Calculated properties

r2SCAN+rVV10 run on C₁₀H₈CoN₈O₂ [P1̄] finished: me* at 21° from [11̄1̄] = 1.8 m_0, me* at 13° from [011̄] = 5.0 m_0, me* at 18° from [110] = 26 m_0